Compound & Case & Method & Remark & Result \\
\hline
the reaction Al(CH3CH(CH3)O)Cl2* → Al(CH3CH(CH3)O)Cl* + Cl* on Al-terminated Al3Ti(110) & - & r²SCAN+rVV10//rev-vdW-DF2 & this method puts whole depositions too far uphill & reaction energy relative to isolated adsorbed species, without coadsorbate interactions 0.32 eV \\
atomic H adsorbed on diamond(111), with one H on each top C atom & adsorbate surface density 1.14 × 10¹⁸ m⁻² & RPBE-D3//r²SCAN+rVV10 & not checked against measurements & energy of adsorption, negative when adsorption is favorable -0.04 eV; ΔE$_{ads}$ relative to ½ H$_{2}$(g) 2.24 eV \\
boron-doped wurtzite Ga$_{0.75}$Sc$_{0.25}$N (16.7% of cation sites) & fully relaxed, one Ga$_{28}$Sc$_{12}$B$_{8}$N$_{48}$ SQS, uniform switching through the layered hexagonal (P6_3/mmc) structure & r2SCAN & the same calculation in r2SCAN+rVV10 missed its lab check; real films switch at far lower fields & E$_{c}$,int from the path's maximum slope, forward direction 24.6 MV/cm; backward-switching intrinsic E$_{c}$, from the steepest gradient of the energy–polarization path 25.1 MV/cm \\
wurtzite AlN co-doped with Ca (12.5% of cation sites) and Zr (12.5% of cation sites) & unstressed, disorder represented by a single Al$_{36}$Ca$_{6}$Zr$_{6}$N$_{48}$ quasirandom cell & HSE06 & this method missed its lab check & computed band-gap energy (counting any defect levels) 2.7 eV \\
missing O atom near the SiO$_{2}$-on-Si$_{3}$N$_{4}$ interface & 4.1 Å from interface 2 in a-SiO$_{2}$, coordinated by 2 Si & HSE06 & one site in one model; this method missed its lab check & isotropic Si-29 hyperfine coupling constant of the atom with the largest spin density, charge state +1 -1155.3 MHz \\
Al2SiO5 on GaN(0001) & O atom (bonded to 1 Si at 1.59 Å and 1 Ga at 1.84 Å with an angle of 145°; 1.0 Å into the amorphous Al2SiO5 from the interface at the Ga face (0001) of GaN) in a stack & HSE06 & one small model of the interface & ground-state intrinsic atomic orbital charge q$_{IAO}$ of O -0.85 e \\
H$_{2}$NS⁻ formation through loss of neutral NH$_{2}$ in DEA to gaseous S(NH$_{2}$)$_{2}$ & - & B2GP-PLYP-D3(BJ)//ωB97X-D3(BJ) & not checked against measurements & reaction threshold energy from thermochemistry at 0 K 1.43 eV \\
a-In–Ga–Zn–O with cation ratio In:Ga:Zn = 2:1:1 & O atom (neighbours Ga at 1.88 Å (which has 4 O), Zn at 1.94 Å (4 O), Zn at 2.14 Å (4 O), Zn at 2.20 Å (4 O)), melt-quench model no. 4, without defects, 1 eV smearing, energy calibration from the experimental ZnO peak position & LAK with a full core hole on r²SCAN geometries & not checked against measurements; a learned potential made the glass & oxygen K-edge photoabsorption cross section at peak 1 of 2 1.06 Mb; O K-edge absorption cross section at the 2nd of 2 peaks 0.38 Mb \\